| formula | space group | system | theory | result |
|---|---|---|---|---|
| Sr7Ta4V2O21 | R32 | u: 4.2, j: 0.47, bands: r2scan, kelvin: 600 | r2SCAN+DMFT on the frontier bands at 600 K with U = 4.2 eV and J = 0.47 eV | instantaneous local moment along one axis by DMFT on the frontier bands 1 μB |
| BiNbO3(O2) | P21/c | - | r2SCAN+rVV10 | density 6.97 g/cm³; energy above competing phases 165 meV/atom; cohesive energy 5.23 eV/atom |